Rb2MnF4 in I4/mmm, +0.75% biaxial strain in the (001) plane by LDA -> total magnetic moment per atom 0.00 μB per atom
orthorhombic molybdenum vanadium sulfide Mo₃VS₈ in Pmm2, (010) plane strained biaxially by -0.5% by LDA -> density of electronic states g(E) within roughly 0.4 eV on either side of the Fermi level 0.242 states/eV per atom
monoclinic Bi₄Sb₂Te₉ in C2/m by PBE+D3(BJ) -> smallest first-neighbour distance of tellurium 2.998 angstrom, maximum first-shell bond length around tellurium 3.240 angstrom
In4AlSbAs4 in Cm by SevenNet-l3i5 (machine-learned potential) -> ΔE_f -0.25 eV atom⁻¹
rhombohedral molybdenum vanadium nitride MoV₄N₅ in R-3m, pressure: 8 GPa by r²SCAN -> computed band gap 0.00 eV
monoclinic scandium aluminum oxide ScAl₃O₆ in Cm, (100) plane strained biaxially by +2.4% by r²SCAN -> volume 10.5 Å^3/atom
FePd3Cu3Al in P-4m2, +2.4% biaxial strain in the (001) plane by PBE -> density of electronic states g(E) within roughly 0.2 eV on either side of the Fermi level 0.668 states/eV per atom, spin polarization near the Fermi level -62.70 %, maximum local spin moment 3.046 μB
RbFeF3 in Pm-3m by optB86b-vdW (remark: not the ground state) -> total magnetic moment per atom 0.00 μB per atom [lab value: RbFeF3 (phase not stated): saturation moment per atom 0.103 μB (1.46 K, weak spontaneous moment)]
InAlAsSb in Pmm2 by HSE06+D3(BJ) -> computed band gap 0.66 eV
cubic ordered Ba₀.₅Sr₀.₅TiO₃ in Fm-3m, uniaxially strained by -3% along [001], zero transverse strain by rigid-ion Morse (force field) -> strain energy E_s 9.284 meV atom⁻¹, stress along the uniaxial loading direction (positive for tension) -8.366 GPa
monoclinic ordered In₀.₆Al₀.₄As₀.₈Sb₀.₂ in Cm by GW (G₀W₀@PBEsol) -> computed band gap 0.85 eV
Sr2TiRuO6 in I4/m by PBEsol (remark: doubtful) -> spin polarization near the Fermi level -49.87 %
monoclinic ordered PbS₀.₂₅Se₀.₇₅ in Pm, pressure: 2 GPa by rev-vdW-DF2 -> volume 27.1 Å^3/atom
trigonal ordered MgPb₂S₂.₅Se₀.₅ in P3m1 by PBE -> ΔE_f -0.68 eV atom⁻¹
cubic RbI (rubidium iodide) in Pm-3m, lattice parameters set to CsI values by PBE -> bulk elastic modulus 6 GPa [lab value: unstrained RbI (NaCl structure, Fm-3m): bulk modulus 10.49 GPa (ultrasonic)]
Rb2MnF6 in Fm-3m by rVV10+U -> computed band gap 3.65 eV
TaTi3Se8 in P-3m1, +1.2% biaxial strain in the (0001) plane by PBE+D3(BJ) -> lattice constant a 3.514 angstrom, cell length c 23.55 angstrom, ρ_calc 6.303 g/cm^3, avg. NN distance r_NN 2.562 angstrom, smallest first-neighbour distance of tantalum 2.608 angstrom, maximum first-shell bond length around tantalum 2.608 angstrom
hexagonal iron niobium sulfide FeNbS₄ in P-6m2, (0001) plane strained biaxially by +3% by vdW-DF2 -> total magnetic moment per atom 0.30 μB per atom
C54 TiSi2 in Fddd, -1% uniaxial strain along [001] by PBEsol -> density of electronic states g(E) within roughly 0.2 eV on either side of the Fermi level 0.356 states/eV per atom, strain energy E_s 1.979 meV atom⁻¹, stress along the uniaxial loading direction (positive for tension) -4.305 GPa
ReAsF in P-6m2, at 0.5 GPa by PBE+D3(BJ) -> lattice constant a 2.823 angstrom, cell length c 12.67 angstrom, ρ_calc 10.64 g/cm^3, avg. NN distance r_NN 2.481 angstrom, smallest first-neighbour distance of fluorine 2.377 angstrom, maximum first-shell bond length around fluorine 2.377 angstrom
antiperovskite AlTi₃N, uniaxially strained by +3% along [110], zero transverse strain by LDA -> stress along the uniaxial loading direction (positive for tension) 6.396 GPa
CoCu2Al in R-3m by PET-OMat-S (machine-learned potential) -> minimum optical phonon frequency ω_min at the Γ point (imaginary modes negative) 87.87 cm⁻¹
PdSi in P213, on the lattice of CoSi by PBE -> density of electronic states g(E) within roughly 0.2 eV on either side of the Fermi level 0.301 states/eV per atom
trigonal AlFeNSb in P3m1 by PBE -> volume 16.0 Å^3/atom
orthorhombic ordered Hf₀.₅Zr₀.₅SiO₄ in Amm2, pressure: 1.5 GPa by PET-MAD-S 1.6 (machine-learned potential) -> volume 11.0 Å^3/atom
Sc3Ga5BAl3N12 in P31m, -3% biaxial strain in the (10-10) plane, other dimensions held by PBEsol -> computed minimum direct band gap 2.379 eV
empressite (AgTe) by PBE -> maximum first-shell bond length around tellurium 3.412 angstrom
monoclinic Ga₂In₄P₃As₃ in Cm, strained +3.6% in shear between [001] and [010] by HSE06+D3(BJ) -> computed minimum direct band gap 0.958 eV
orthorhombic Ru-Cu-Al compound RuCuAl₂ in Cmme, -1.2% axial strain in the [100] direction by WC -> density of electronic states g(E) within roughly 0.2 eV on either side of the Fermi level 0.462 states/eV per atom
trigonal MoReSTe₃ in P3m1 by LDA -> density of electronic states g(E) within roughly 0.2 eV on either side of the Fermi level 0.685 states/eV per atom
hexagonal TaScBO in P-6m2 by MACE-MPA-0 (machine-learned potential) -> bulk elastic modulus 241 GPa
trigonal hafnium niobium oxide Hf₂NbO₆ in P-3m1, -2.4% axial strain in the [0001] direction by PBE -> volume 10.7 Å^3/atom